{"formula": "the reaction CH3CH2OH* → CH3CHOH* + H* on Ru(0001) precovered with 2.5 acac per nm²", "case": "1.59 nm² cell, acac: acetylacetonate", "xc": "RPBE//rev-vdW-DF2", "remark": "any barrier to entering the layer is left out", "ETS − E(gas-phase reactant) [eV]": 1.15}